crystal  space group  method  formation energy from the elements [eV per atom]
orthorhombic AlHo₂Si₂  Immm, No. 71  r2SCAN  -0.78
tetragonal Cu₂PbCaF₈  I4̄, No. 82  r2SCAN  -2.56
hexagonal Al₃AuPtNiZr₃  P6̄, No. 174  r2SCAN  -0.85
orthorhombic AuPd₁₄Ni  Amm2, No. 38  r2SCAN  0.01
tetragonal Ag₇Cu  P4/mmm, No. 123  r2SCAN  0.03
cubic Cd₃KCs₄F₁₂  Im3̄m, No. 229  r2SCAN  -2.65
Mg2MnN3  Cmc21  r2SCAN  -0.72
monoclinic In₄I₃Br  P2/c, No. 13  r²SCAN+rVV10  -0.54
orthorhombic Ag₃MgSr₂  Fmmm, No. 69  r2SCAN  -0.20
monoclinic Al₂Na₂As₃  P2₁/c, No. 14  r2SCAN  -0.64
cubic Cs₃AsS₄  I4̄3m, No. 217  r²SCAN+rVV10  -1.03
rhombohedral Th₃NaRb₃S₈  R3̄m, No. 166  r²SCAN+rVV10  -1.96